Calculated properties

At the HSE06 level, Ga6P3As2Sb in P-4m2 shows a computed smallest direct gap of 1.392 eV. According to r2SCAN, BiInNa2Se4 in P2/m, monoclinic has an energy of formation of -0.92 eV/atom. At the rVV10 level, BrI2La in Cmcm, orthorhombic (-1.5% biaxial strain parallel to (010)) shows a volume of 36.7 Å³/atom. At the PET-OMAD-S (machine-learned potential) level, Ba2Ca2P2O in I4/mmm (remark: without LO-TO splitting) shows a top optical phonon of 359 cm-1. At the Stillinger-Weber (force field) level, Hg3STe3Zn in R3m, rhombohedral shows a volume of 30.0 Å³/atom. According to HSE06, Ag2BO4Sc in I-4, tetragonal has a mean electron mass of 0.47 m_e. According to PBEsol, CoNbSi in P4/nmm, tetragonal has an elastic constant C33 of 428.6 GPa, an elastic constant C44 of 112.9 GPa, a Drude plasma energy (mean over directions) of 2.726 eV, a Drude plasma energy (in the basal plane) of 2.866 eV, a Drude plasma energy (along c) of 2.421 eV and a resistivity times mean free path, ρλ (mean over directions) of 21.62 10⁻¹⁶ Ω m². At the PET-OMat-S (machine-learned potential) level, Hf2NZn in Cmcm, orthorhombic shows a shear modulus (Hill average) of 92.42 GPa, a Young's modulus (Hill average) of 230.2 GPa, a Poisson's ratio (Hill average) of 0.246, a longitudinal speed of sound in a polycrystal of 4.787 km/s, a transverse speed of sound in a polycrystal of 2.780 km/s and an elastic Debye temperature of 371.2 K.